Computed values

When orthorhombic AlKSCl2 (space group Ima2) is calculated with r²SCAN, the density is 1.98 g/cm³, the energy above competing phases is 54 meV/atom and the cohesive energy is 3.78 eV/atom.